amorphous In-Zn oxide (In:Zn = 5:1), O atom (bonded to 3 In and 1 Zn; 2.63 Å from the defect) at an O vacancy holding two H (charge +2; as one H on metal and a hydroxyl; the missing O was bonded to 2 In and 1 Zn; nearest metals Zn at 1.9 Å, In at 2.3 Å, In at 2.5 Å, Zn at 2.7 Å and In at 3.4 Å) by DFT-r2SCAN (remark: such values missed their lab check; a learned potential made the glass) → quadrupole coupling C_Q of ¹⁷O 0.94 MHz, field-gradient asymmetry η 0.88
amorphous phase of In-Ga-Zn-O with 3:1:1 cation stoichiometry, O atom (bonded to 3 In and 1 Zn; 3.08 Å from the defect) at an O vacancy (charge +2; the missing O was bonded to 3 In; nearest metals In at 2.2 Å, In at 2.5 Å, In at 3.1 Å, Ga at 3.5 Å and In at 3.5 Å) by HSE06 on r2SCAN geometries (remark: such values missed their lab check; a learned potential made the glass) → quadrupole coupling C_Q of ¹⁷O 2.15 MHz
amorphous phase of In-Ga-Zn-O with 1:4:1 cation stoichiometry, O atom (bonded to 3 Ga; 3.19 Å from the defect) at an O vacancy holding one H (charge -1; as H on metal; the missing O was bonded to 1 In and 2 Ga; nearest metals In at 1.8 Å, Ga at 1.8 Å, Ga at 2.4 Å, Ga at 3.2 Å and Ga at 3.3 Å) by HSE06 on r2SCAN geometries (remark: such values missed their lab check; a learned potential made the glass; metals trap two of the electrons, and in HSE06 such forms are almost never as stable as charge +1) → quadrupole coupling C_Q of ¹⁷O 3.79 MHz
amorphous-phase Ga2O3, O atom (bonded to 3 Ga; 3.30 Å from the defect) (the lower in coupling of 2 such) at interstitial H (charge -1; as H on metal; nearest metals Ga at 1.6 Å, Ga at 2.8 Å, Ga at 2.9 Å, Ga at 3.0 Å and Ga at 3.2 Å) by HSE06 on r2SCAN geometries (remark: such values missed their lab check; a learned potential made the glass; usually not the lowest form at this charge) → quadrupole coupling C_Q of ¹⁷O 5.53 MHz
amorphous phase of In-Ga-Zn-O with 3:2:1 cation stoichiometry, O atom (bonded to 3 In and 1 Zn; 3.15 Å from the defect) at an O vacancy (charge +2; the missing O was bonded to 2 In, 1 Ga and 1 Zn; nearest metals In at 2.3 Å, In at 2.3 Å, Ga at 2.3 Å, Zn at 2.4 Å and Ga at 3.6 Å) by LAK on r2SCAN geometries (remark: such values missed their lab check; a learned potential made the glass; includes a lasting rearrangement of the glass) → quadrupole coupling C_Q of ¹⁷O -4.13 MHz
amorphous Ga-Zn oxide (Ga:Zn = 5:1), O atom (bonded to 3 Ga; 2.60 Å from the defect) at an O vacancy (charge +2; the missing O was bonded to 3 Ga; nearest metals Ga at 1.8 Å, Ga at 1.9 Å, Ga at 2.6 Å, Ga at 3.2 Å and Ga at 3.3 Å) by HSE06 on r2SCAN geometries (remark: such values missed their lab check; a learned potential made the glass; includes a lasting rearrangement of the glass) → quadrupole coupling C_Q of ¹⁷O 5.61 MHz
a-InGaO (In:Ga = 1:5), O atom (bonded to 3 Ga; 2.26 Å from the defect) at an O vacancy (charge +2; the missing O was bonded to 1 In and 2 Ga; nearest metals In at 1.9 Å, Ga at 2.0 Å, Ga at 2.6 Å, Ga at 2.7 Å and In at 3.3 Å) by LAK on r2SCAN geometries (remark: such values missed their lab check; a learned potential made the glass; includes a lasting rearrangement of the glass) → quadrupole coupling C_Q of ¹⁷O 5.94 MHz
a-GaZnO (Ga:Zn = 2:1), O atom (bonded to 2 Ga and 1 Zn; 3.06 Å from the defect) at an O vacancy (charge 0; the missing O was bonded to 2 Ga and 1 Zn; nearest metals Ga at 1.5 Å, Ga at 1.6 Å, Zn at 3.3 Å, Ga at 3.3 Å and Ga at 3.5 Å) by HSE06 on r2SCAN geometries (remark: such values missed their lab check; a learned potential made the glass) → quadrupole coupling C_Q of ¹⁷O 3.71 MHz
a-GaZnO (Ga:Zn = 1:1), O atom (bonded to 3 Ga and 1 Zn; 3.84 Å from the defect) at an O vacancy (charge +2; the missing O was bonded to 2 Ga and 1 Zn; nearest metals Zn at 1.8 Å, Ga at 2.0 Å, Ga at 2.4 Å, Ga at 3.0 Å and Zn at 3.2 Å) by DFT-r2SCAN (remark: such values missed their lab check; a learned potential made the glass; the sign means little, as η is near 1) → quadrupole coupling C_Q of ¹⁷O 2.41 MHz, field-gradient asymmetry η 0.92
amorphous phase of In-Ga-Zn-O with 1:1:2 cation stoichiometry, O atom (bonded to 1 In and 2 Zn; 3.14 Å from the defect) at interstitial H (charge +1; as a hydroxyl; nearest metals Ga at 2.5 Å, In at 2.7 Å, Zn at 2.7 Å, Zn at 2.7 Å and Zn at 2.9 Å) by HSE06 on r2SCAN geometries (remark: such values missed their lab check; a learned potential made the glass; the sign means little, as η is near 1) → quadrupole coupling C_Q of ¹⁷O -4.22 MHz
a-InGaO (In:Ga = 3:1), O atom (bonded to 3 In and 1 Ga at 1.98 to 2.26 Å), sample 6, generated by quenching, no defect introduced by HSE06 on r2SCAN geometries (remark: such values missed their lab check; a learned potential made the glass) → quadrupole coupling C_Q of ¹⁷O -2.55 MHz
a-GaZnO (Ga:Zn = 1:5), O atom (bonded to 2 Ga and 2 Zn; 3.27 Å from the defect) at an O vacancy holding one H (charge -1; as H on metal; the missing O was bonded to 1 Ga and 2 Zn; nearest metals Ga at 1.5 Å, Zn at 1.5 Å, Zn at 1.9 Å, Zn at 3.1 Å and Zn at 3.2 Å) by LAK on r2SCAN geometries (remark: such values missed their lab check; a learned potential made the glass; it may ionize in a larger cell; metals trap two of the electrons, and in HSE06 such forms are almost never as stable as charge +1; the sign means little, as η is near 1) → quadrupole coupling C_Q of ¹⁷O 1.28 MHz
amorphous In-Ga-Zn oxide (In:Ga:Zn = 1:2:1), O atom (bonded to 1 In and 2 Ga; 3.99 Å from the defect) at interstitial H (charge -1; as a hydroxyl; nearest metals Zn at 2.5 Å, Ga at 2.5 Å, Ga at 2.6 Å, Zn at 2.9 Å and Ga at 3.1 Å) by HSE06 on r2SCAN geometries (remark: such values missed their lab check; a learned potential made the glass; it may ionize in a larger cell; metals trap two of the electrons, and in HSE06 such forms are almost never as stable as charge +1; includes a lasting rearrangement of the glass) → quadrupole coupling C_Q of ¹⁷O -5.00 MHz
amorphous phase of In-Ga-Zn-O with 2:3:1 cation stoichiometry, O atom (bonded to 1 In, 1 Ga and 1 Zn; 2.99 Å from the defect) at an O vacancy (charge 0; the missing O was bonded to 1 In, 1 Ga and 1 Zn; nearest metals In at 1.8 Å, Ga at 2.0 Å, Zn at 2.2 Å, In at 3.3 Å and In at 3.5 Å) by DFT-r2SCAN (remark: such values missed their lab check; a learned potential made the glass; includes a lasting rearrangement of the glass) → quadrupole coupling C_Q of ¹⁷O 4.18 MHz, field-gradient asymmetry η 0.21
non-crystalline InGaZnO4 formed by cooling at 3 kelvin per picosecond, O atom (bonded to 1 In, 1 Ga and 1 Zn; 3.03 Å from the defect) at interstitial H (charge -1; as a hydroxyl; nearest metals Ga at 2.4 Å, Ga at 2.4 Å, Zn at 2.6 Å, Ga at 3.2 Å and Ga at 3.3 Å) by DFT-r2SCAN (remark: such values missed their lab check; a learned potential made the glass; it may ionize in a larger cell; metals trap two of the electrons, and in HSE06 such forms are almost never as stable as charge +1) → quadrupole coupling C_Q of ¹⁷O 5.04 MHz, field-gradient asymmetry η 0.25
a-InGaO (In:Ga = 1:2), O atom (bonded to 3 Ga at 1.84 to 1.96 Å), sample 8, generated by quenching, no defect introduced by DFT-r2SCAN (remark: such values missed their lab check; a learned potential made the glass) → quadrupole coupling C_Q of ¹⁷O 6.00 MHz, field-gradient asymmetry η 0.21
amorphous phase of In-Ga-Zn-O with 2:1:3 cation stoichiometry, O atom (bonded to 1 In, 1 Ga and 1 Zn; 2.92 Å from the defect) at an O vacancy holding one H (charge -1; as H on metal; the missing O was bonded to 2 In and 1 Ga; nearest metals Ga at 2.0 Å, In at 2.4 Å, In at 2.4 Å, Zn at 3.1 Å and Ga at 3.1 Å) by DFT-r2SCAN (remark: such values missed their lab check; a learned potential made the glass; it may ionize in a larger cell; metals trap two of the electrons, and in HSE06 such forms are almost never as stable as charge +1; includes a lasting rearrangement of the glass) → quadrupole coupling C_Q of ¹⁷O 5.58 MHz, field-gradient asymmetry η 0.41
a-InGaO (In:Ga = 1:1), O atom (bonded to 2 In and 2 Ga; 3.36 Å from the defect) at an O vacancy (charge 0; the missing O was bonded to 3 In and 1 Ga; nearest metals In at 1.7 Å, In at 2.0 Å, In at 2.4 Å, Ga at 2.4 Å and Ga at 3.4 Å) by DFT-r2SCAN (remark: such values missed their lab check; a learned potential made the glass) → quadrupole coupling C_Q of ¹⁷O -2.11 MHz, field-gradient asymmetry η 0.82
amorphous phase of In-Ga-Zn-O with 1:3:2 cation stoichiometry, O atom (bonded to 2 In and 2 Ga; 4.00 Å from the defect) at interstitial H (charge -1; as a hydroxyl; nearest metals Zn at 2.6 Å, Zn at 2.7 Å, Ga at 2.7 Å, In at 2.8 Å and Ga at 2.9 Å) by DFT-r2SCAN (remark: such values missed their lab check; a learned potential made the glass; metals trap two of the electrons, and in HSE06 such forms are almost never as stable as charge +1) → quadrupole coupling C_Q of ¹⁷O -2.87 MHz, field-gradient asymmetry η 0.66
amorphous phase of In-Ga-Zn-O with 2:1:2 cation stoichiometry, O atom (bonded to 1 Ga and 3 Zn at 1.91 to 2.06 Å), sample 5, generated by quenching, no defect introduced by DFT-r2SCAN (remark: such values missed their lab check; a learned potential made the glass; the sign means little, as η is near 1) → quadrupole coupling C_Q of ¹⁷O 3.14 MHz, field-gradient asymmetry η 1
amorphous In-Ga-Zn oxide (In:Ga:Zn = 1:1:4), O atom (bonded to 1 In, 1 Ga and 1 Zn; 3.00 Å from the defect) at an O vacancy (charge +2; the missing O was bonded to 1 Ga and 3 Zn; nearest metals Ga at 1.8 Å, Zn at 2.0 Å, Zn at 2.3 Å, Zn at 2.5 Å and Ga at 2.9 Å) by DFT-r2SCAN (remark: such values missed their lab check; a learned potential made the glass) → quadrupole coupling C_Q of ¹⁷O 3.73 MHz, field-gradient asymmetry η 0.78
a-InZnO (In:Zn = 1:5), O atom (bonded to 1 In and 4 Zn; 3.61 Å from the defect) at an O vacancy (charge 0; the missing O was bonded to 2 In and 2 Zn; nearest metals In at 1.2 Å, Zn at 2.0 Å, In at 2.5 Å, Zn at 2.7 Å and Zn at 3.6 Å) by DFT-r2SCAN (remark: such values missed their lab check; a learned potential made the glass) → quadrupole coupling C_Q of ¹⁷O 2.81 MHz, field-gradient asymmetry η 0.89
amorphous In-Ga oxide (In:Ga = 2:1), O atom (bonded to 2 In and 2 Ga; 3.65 Å from the defect) at an O vacancy (charge 0; the missing O was bonded to 2 In and 1 Ga; nearest metals Ga at 1.6 Å, In at 2.0 Å, In at 2.6 Å, In at 3.1 Å and In at 3.4 Å) by DFT-r2SCAN (remark: such values missed their lab check; a learned potential made the glass) → quadrupole coupling C_Q of ¹⁷O -2.24 MHz, field-gradient asymmetry η 0.72
amorphous In-Ga-Zn oxide (In:Ga:Zn = 1:3:6), O atom (bonded to 1 In and 3 Zn at 1.90 to 2.07 Å), defect-free, quenched sample 7 by DFT-r2SCAN (remark: such values missed their lab check; a learned potential made the glass) → quadrupole coupling C_Q of ¹⁷O -1.28 MHz, field-gradient asymmetry η 0.87